Computed values

1. beta-gallium oxide (C2/m), point defect $\mathrm{K_{Ga}}$, defect of charge -2 on the octahedral gallium site, ignoring scattering by free electrons and holes, mean over crystal directions: HSE06 (partly with r²SCAN force constants) + T-matrix and Boltzmann transport (remark: the same calculation in r2SCAN missed its lab check on dopants that give free carriers; the defect's scattering is probably a little low) critical defect concentration for a 10% drop in κ$_L$ at 300 K 4.1e+19 per cm³, critical defect concentration for a 50% drop in κ$_L$ at 300 K 7.2e+20 per cm³
2. tantalum disilicide (TaSi$_2$) (P6$_2$22), Pd in solid solution, chemical potentials bounded by the elemental phases or spontaneous vacancy formation, competing compounds not considered: optB86b-vdW on r²SCAN geometries (remark: not checked against measurements) equilibrium activation energy for diffusion by the interstitial mechanism, relative to its most stable site (Ta-rich limit) 4.41 eV, equilibrium activation energy for diffusion by the interstitial mechanism, relative to its most stable site (Si-rich limit) 3.84 eV
3. HZO (HfZrO$_4$) (Pc), $\mathrm{Sr_{Hf}}$-$\mathrm{N_{O}}$ pair, polar orthorhombic phase, Hf and Zr in alternate (001) planes, charge +2, spin 1/2, on the O site with 2 Hf and 1 Zr at a mean 2.11 Å, about C1 symmetry, nucleus: Hf with 7 O at 2.01 to 2.35 Å and 1 N at 2.65 Å, 2.65 Å from the atom with the most spin: r²SCAN on HSE06 geometries (remark: the isotropic part lacks core polarization) isotropic component of the ¹⁷⁷Hf hyperfine tensor 2.76 MHz, dipolar ¹⁷⁷Hf hyperfine coupling constant T (A∥ = a$_{iso}$ + 2T) 0.60 MHz
4. palladium diffusing along a symmetric Σ3 (111)[1-10] tilt boundary in FCC copper: DFT-PBEsol (remark: the same calculation in r2SCAN missed its lab check) solute segregation energy from the preferred site in bulk copper (negative for binding) 0.01 eV